Computed values

Task: estimate the transition-state theory on rev-vdW-DF2//r2SCAN+rVV10 result for the reaction O-H* + Ru(EtCp)(NC4H4) → O-Ru(EtCp)* + pyrrole (Ru(EtCp)(NC4H4) = (ethylcyclopentadienyl)(pyrrolyl)ruthenium) on amorphous SiO₂ surface bearing 4.1 OH groups per nm² (1.45 nm² periodic slab, gas held at 10 Pa) (remark: this method missed its lab check on sticking probabilities; a lower path may exist; one patch of a glass that a learned potential made; the slab has a lower form).
Answer: k_B T² d ln k/dT for the reaction from the adsorbed state at 250 °C 1.01 eV, log10 of the first-order rate constant for reaction of the adsorbed species, in s⁻¹, at 250 °C 2.9, log10 of the backward rate constant (s⁻¹) at 250 °C 9.6 and log10 of the reaction probability at 250 °C -5.6